DFT results

## BaSr3F4Cl4 (I4mm)
SevenNet-l3i5+D3(BJ) (machine-learned potential) results
S-wave velocity of the polycrystalline material: 2.321 km/s
Debye temperature from elastic constants: 281.0 K

## WMoTe₃S, sheet
optB88-vdW results
remark: doubtful
DOS near EF (about ±0.4 eV): 0.261 states/eV per atom

## ZnCdO2 (P4/mmm)
PBE+D4 results
remark: doubtful
DOS near EF (about ±0.4 eV): 0.041 states/eV per atom

## monoclinic ordered Hf₀.₆Zr₀.₄C (No. 12)
DFT-LDA results
DOS near EF (about ±0.4 eV): 0.157 states/eV per atom

## Fe3Co (Pmma), (100) surface, 4.0 Å film
DFT-LDA results
remark: doubtful: it includes the strain energy of another functional's geometry
surface energy: 3.23 J m-2

## rhombohedral Y₂AlGaO₆ (No. 146)
DFT (PBEsol) results
E_form: -3.11 eV atom⁻¹

## monoclinic GaAlS₃ (No. 12), (0 0 1) surface, 20.6 Å film
DFT (PBE) results
CBM depth below vacuum: 5.16 eV

## tetragonal CrTaO₄ (chromium tantalate) (No. 109), (1 1 0) surface, 9.3 Å film
DFT (PBE) results
VBM depth below vacuum: 6.35 eV